Computed values

Formula  Space group  System  Theory  a-axis lattice constant [Å]  Lattice constant c [Å]  Mean dopant–neighbour distance over the 12 closest atoms [Å]  Atomic volume change ΔΩ/Ω$_{0}$ [%]
VPd$_{3}$  No. 194  point defect In$_{\mathrm{Pd}}$, 1 out of 18  DFT (r2SCAN)  5.521  4.500  2.801  2.443